First-principles data

BaSrMg2F8 [I-4, No. 82] | r2SCAN | average phonon frequency of the Ba atoms 113 cm⁻¹ | average phonon frequency of the Sr atoms 142 cm⁻¹ | average phonon frequency of the Mg atoms 349 cm⁻¹ | average phonon frequency of the F atoms 254 cm⁻¹
rocksalt TmN | r2SCAN | ⟨ħω_LO⟩ 69 meV